Simulation summary

Task: estimate the r2SCAN+rVV10 result for a surface C atom (bonded to 3 H, and to C of the adsorbate; 1.2 Å above the adsorbate-free surface's top heavy atom) beside reacted acetone (turned into C4H9O (with CH3 from the slab, on Si)) on amorphous SiO2 with 2.1 OSiMe3 and 2.1 OH per nm² (coverage 0.69 per nm²) (remark: one small patch, and a learned potential made the glass; the surface is metastable, as it has a lower form; other products may be lower).
Answer: r(C-H) 1.09 angstrom and bond distance r(C–C) to the adsorbate 1.52 angstrom